Computed values

| compound | space group | method | result |
|---|---|---|---|
| YBiO2I2 | P4mm | GW (G₀W₀@r2SCAN) | calculated minimum direct band gap 3.646 eV |
| TlHSiF₆ | P1 | HSE06 | calculated energy band gap 6.75 eV |
| Ba₄SiGeO₄Se₄ | Pm | HSE06 | calculated minimum direct band gap 3.143 eV |
| Y6Hg2AlIn3 | I4mm | PBEsol | lowest q = 0 optical phonon frequency ν_opt (minus sign if imaginary) 39.95 cm-1 |